Calculated properties

Compound, Space group, Theory, Cell volume per atom [Å³/atom]
In2VCl5, Imm2, r2SCAN+U+rVV10, 29.6
Ba2CoN2, C2/m, r²SCAN, 20.4
Cu2Au3Zn, Cmmm, r²SCAN, 14.8
Tl2Hg2RhO6, C2/m, r²SCAN, 16.2
Ti2MnIr, Fm-3m, r²SCAN, 13.9
MgTa2Co2, P4/mbm, r²SCAN, 15.1
In3UI2Br6, C2/m, r2SCAN+U, 37.9
Mg8CuZn2, C2/m, r²SCAN, 19.4